DFT results

1. a-HfO2 with F coverage of 6.7 nm⁻², surface Hf atom (bonded to 3 O and 4 F, and to Cl of the adsorbate; 2.7 Å below the adsorbate-free surface's top heavy atom) beside intact adsorbed HCl, coverage 0.84 × 10¹⁴ cm⁻²: PBEsol ΔSCF on r²SCAN+rVV10 geometries (remark: its lab check passed, but had no case like this; one small patch, and a learned potential made the glass; the surface is metastable, as it has a lower form; at best metastable, as a reacted form is lower; less sure for a transition metal in a compound) ΔE_B(Hf 4f7/2) relative to the substrate line 0.87 eV